First-principles data

- Zr<sub>2</sub>ScMg, slab cut parallel to the (110) plane, about 9 Å thick: v2-sregTM DOS near E<sub>F</sub> (about ±0.2 eV) 1.417 states/eV per atom
- Sn<sub>2</sub>AuCo<sub>3</sub>(10-10) (P-3m1), 11.2 Å film: r2SCAN DOS near E<sub>F</sub> (about ±0.2 eV) 0.573 states/eV per atom, spin polarization near E<sub>F</sub> -32.17 %, largest local magnetic moment (spin contribution) 1.971 Bohr magnetons
- Ni<sub>4</sub>Pd<sub>2</sub>Co(11-20) (R3m), 6.4 Å film: r2SCAN DOS near E<sub>F</sub> (about ±0.2 eV) 0.832 states/eV per atom, spin polarization near E<sub>F</sub> -57.81 %, largest local magnetic moment (spin contribution) 2.163 Bohr magnetons
- tetragonal Mn₄UP₂(100) (#136), 10.4 Å film: LDA (remark: doubtful: the cells may be in different spin or electronic states, so their differences needn't come from the stated change) DOS near E<sub>F</sub> (about ±0.2 eV) 1.636 states/eV per atom
- Ga<sub>2</sub>RhMg<sub>3</sub> (Immm): r²SCAN+SOC DOS near E<sub>F</sub> (about ±0.2 eV) 0.433 states/eV per atom
- TaW2S3Se3 (Cm): r²SCAN+D3(BJ) DOS near E<sub>F</sub> (about ±0.2 eV) 0.303 states/eV per atom
- AlV<sub>5</sub>(100) (Cmmm), 4.3 Å film: r2SCAN DOS near E<sub>F</sub> (about ±0.2 eV) 1.138 states/eV per atom
- InV<sub>4</sub>C<sub>2</sub>Sb(11-20) (P-6m2), 6.1 Å film: r²SCAN+SOC DOS near E<sub>F</sub> (about ±0.2 eV) 0.788 states/eV per atom
- NpSe3 (P21/m): PBEsol+D4 DOS near E<sub>F</sub> (about ±0.2 eV) 1.617 states/eV per atom, spin polarization near E<sub>F</sub> 100 %, largest local magnetic moment (spin contribution) 3.183 Bohr magnetons
- Cu<sub>2</sub>SrBaSi<sub>2</sub> (P-3m1): PBEsol DOS near E<sub>F</sub> (about ±0.2 eV) 0.681 states/eV per atom, polycrystalline shear modulus in the Voigt-Reuss-Hill approximation 26.62 GPa, E<sub>Hill</sub> 69.48 GPa, elastic modulus C<sub>11</sub> 101.1 GPa, elastic modulus C<sub>12</sub> 58.30 GPa, elastic modulus C<sub>13</sub> 33.05 GPa
- VNbS<sub>5</sub> (P2<sub>1</sub>/m), isolated sheet, 2 layers: HSE12s+SOC DOS near E<sub>F</sub> (about ±0.2 eV) 0.162 states/eV per atom
- Pt<sub>3</sub>GeBi<sub>5</sub>(10-10) (P31m), 17.1 Å film: HSE06 (remark: doubtful) DOS near E<sub>F</sub> (about ±0.2 eV) 0.309 states/eV per atom